{"formula": "Ti2NbRu6Al3", "sg": "C2/m", "case": "neutral Al-on-Ti antisite, 24-atom cell", "xc": "DFT-PBEsol", "density of electronic states g(E) within roughly 0.4 eV on either side of the Fermi level [states/eV per atom]": 0.661}
{"formula": "Mg₁₄ZrNi", "sg": "P6̄m2", "xc": "DFT-PBEsol", "density of electronic states g(E) within roughly 0.4 eV on either side of the Fermi level [states/eV per atom]": 0.498}
{"formula": "Ru₂Rh₃CoAl₆", "sg": "I4/mmm", "case": "neutral Co-on-Rh antisite (Co_Rh) (site 1 of 2), 24-atom supercell", "xc": "DFT-r2SCAN", "remark": "doubtful", "density of electronic states g(E) within roughly 0.4 eV on either side of the Fermi level [states/eV per atom]": 0.276}
{"formula": "HfRh2Al5", "sg": "I4/mmm", "case": "neutral Rh vacancy, 40-atom cell", "xc": "DFT-HSE06", "density of electronic states g(E) within roughly 0.4 eV on either side of the Fermi level [states/eV per atom]": 0.292}